First-principles data

[PET-OMAD-S (machine-learned potential)] TaAu4 [I4/mmm]: elastic modulus C44 = 57.07 GPa, Poisson's ratio (Voigt–Reuss–Hill average) = 0.409, longitudinal sound speed in the polycrystalline material = 3.370 km/s, isotropic aggregate V_S = 1.321 km/s, Θ_D (elastic) = 173.5 K
[PET-OMat-S+D3(BJ) (machine-learned potential)] Sc2In2GaN5 [No. 160]: elastic modulus C44 = 95.25 GPa, Poisson's ratio (Voigt–Reuss–Hill average) = 0.265
[MACE-MPA-0 (machine-learned potential)] Bi3CuGeSe7 [No. 173]: elastic modulus C44 = 10.93 GPa, max. Γ phonon freq. (computed cell) = 265.3 cm-1, Poisson's ratio (Voigt–Reuss–Hill average) = 0.281, longitudinal sound speed in the polycrystalline material = 2.320 km/s, isotropic aggregate V_S = 1.280 km/s, Θ_D (elastic) = 140.3 K
[EAM (force field)] MgTiTa [No. 129]: elastic modulus C44 = 54.22 GPa, Poisson's ratio (Voigt–Reuss–Hill average) = 0.314
[SevenNet-l3i5 (machine-learned potential)] Cs2SnCl2I2 [No. 139]: elastic modulus C44 = 0.92 GPa, Poisson's ratio (Voigt–Reuss–Hill average) = 0.356
[PET-MAD-S 1.6+D3(BJ) (machine-learned potential)] ZrPtSi [No. 189]: elastic modulus C44 = 89.13 GPa, Poisson's ratio (Voigt–Reuss–Hill average) = 0.298, longitudinal sound speed in the polycrystalline material = 5.145 km/s, isotropic aggregate V_S = 2.761 km/s, Θ_D (elastic) = 362.6 K
[SevenNet-0 (machine-learned potential)] KV2Br6 [No. 162]: elastic modulus C44 = 4.78 GPa, max. Γ phonon freq. (computed cell) = 229.9 cm-1, Poisson's ratio (Voigt–Reuss–Hill average) = 0.336, longitudinal sound speed in the polycrystalline material = 2.554 km/s, isotropic aggregate V_S = 1.268 km/s, Θ_D (elastic) = 132.7 K
[PET-OMat-S (machine-learned potential)] Y3Rh2NiIn3 [No. 189]: elastic modulus C44 = 46.50 GPa, Poisson's ratio (Voigt–Reuss–Hill average) = 0.354, longitudinal sound speed in the polycrystalline material = 4.017 km/s, isotropic aggregate V_S = 1.908 km/s, Θ_D (elastic) = 231.8 K
[DFT (PBEsol)] LiTaRuSi [No. 216]: elastic modulus C44 = 138.2 GPa, Poisson's ratio (Voigt–Reuss–Hill average) = 0.289, longitudinal sound speed in the polycrystalline material = 5.814 km/s, isotropic aggregate V_S = 3.165 km/s, Θ_D (elastic) = 442.6 K
[DFT (PBEsol)] tetragonal double perovskite barium yttrium tantalate: elastic modulus C44 = 39.33 GPa, Poisson's ratio (Voigt–Reuss–Hill average) = 0.307, longitudinal sound speed in the polycrystalline material = 5.693 km/s, isotropic aggregate V_S = 3.006 km/s, Θ_D (elastic) = 407.4 K
[PET-MAD-S 1.6 (machine-learned potential)] YRu4P2 [No. 136]: elastic modulus C44 = 36.46 GPa, Poisson's ratio (Voigt–Reuss–Hill average) = 0.364, longitudinal sound speed in the polycrystalline material = 5.423 km/s, isotropic aggregate V_S = 2.506 km/s, Θ_D (elastic) = 341.1 K
[SevenNet-l3i5 (machine-learned potential)] HfZr4Ti2N7 [No. 160]: elastic modulus C44 = 149.9 GPa, Poisson's ratio (Voigt–Reuss–Hill average) = 0.287
[MEAM (force field)] Pt3Cu2 [No. 166]: elastic modulus C44 = 44.39 GPa, Poisson's ratio (Voigt–Reuss–Hill average) = 0.379, longitudinal sound speed in the polycrystalline material = 4.111 km/s, isotropic aggregate V_S = 1.815 km/s, Θ_D (elastic) = 252.6 K
[PET-OMAD-S+D3(BJ) (machine-learned potential)] Al2GeSe [No. 122]: elastic modulus C44 = 35.81 GPa, Poisson's ratio (Voigt–Reuss–Hill average) = 0.302, longitudinal sound speed in the polycrystalline material = 5.167 km/s, isotropic aggregate V_S = 2.752 km/s, Θ_D (elastic) = 322.0 K
[r2SCAN meta-GGA] hedyphane (Ca2Pb3As3O12Cl): elastic modulus C44 = 20.86 GPa, Poisson's ratio (Voigt–Reuss–Hill average) = 0.323, longitudinal sound speed in the polycrystalline material = 4.160 km/s, isotropic aggregate V_S = 2.126 km/s, Θ_D (elastic) = 285.4 K
[MACE-MPA-0 (machine-learned potential)] CrRh5 [No. 189]: elastic modulus C44 = 100.5 GPa, Poisson's ratio (Voigt–Reuss–Hill average) = 0.292, longitudinal sound speed in the polycrystalline material = 6.112 km/s, isotropic aggregate V_S = 3.315 km/s, Θ_D (elastic) = 459.8 K
[DFT (PBEsol)] HfAuCuZn [No. 216]: elastic modulus C44 = 55.02 GPa, Poisson's ratio (Voigt–Reuss–Hill average) = 0.419
[PET-OMAD-S (machine-learned potential)] PtPdAgB [No. 160]: elastic modulus C44 = 51.18 GPa, Poisson's ratio (Voigt–Reuss–Hill average) = 0.450, longitudinal sound speed in the polycrystalline material = 3.404 km/s, isotropic aggregate V_S = 1.027 km/s, Θ_D (elastic) = 145.3 K
[EAM (force field)] Ta8Co [No. 139]: elastic modulus C44 = 85.68 GPa, Poisson's ratio (Voigt–Reuss–Hill average) = 0.353, longitudinal sound speed in the polycrystalline material = 3.950 km/s, isotropic aggregate V_S = 1.881 km/s, Θ_D (elastic) = 243.6 K
[HSE06 hybrid DFT] melilite-type Sr2CdGe2OS6: elastic modulus C44 = 13.75 GPa, Poisson's ratio (Voigt–Reuss–Hill average) = 0.312, longitudinal sound speed in the polycrystalline material = 4.295 km/s, isotropic aggregate V_S = 2.244 km/s, Θ_D (elastic) = 257.6 K
[EAM (force field)] Co2Ni3Cu [No. 164]: elastic modulus C44 = 65.01 GPa, Poisson's ratio (Voigt–Reuss–Hill average) = 0.309, longitudinal sound speed in the polycrystalline material = 5.529 km/s, isotropic aggregate V_S = 2.908 km/s, Θ_D (elastic) = 433.6 K
[SevenNet-0 (machine-learned potential)] CoCu3Al [No. 107] (remark: doubtful: it relaxed to a cell whose proportions differ from the given one's by over 8%): elastic modulus C44 = 62.30 GPa, Poisson's ratio (Voigt–Reuss–Hill average) = 0.368, longitudinal sound speed in the polycrystalline material = 5.198 km/s, isotropic aggregate V_S = 2.376 km/s, Θ_D (elastic) = 347.2 K
[PET-OMat-S (machine-learned potential)] ScInS2 [No. 194]: elastic modulus C44 = 20.59 GPa, Poisson's ratio (Voigt–Reuss–Hill average) = 0.270, longitudinal sound speed in the polycrystalline material = 4.500 km/s, isotropic aggregate V_S = 2.526 km/s, Θ_D (elastic) = 295.2 K
[DFT (PBEsol)] TaPtCuZn [No. 216]: elastic modulus C44 = 87.68 GPa, Poisson's ratio (Voigt–Reuss–Hill average) = 0.438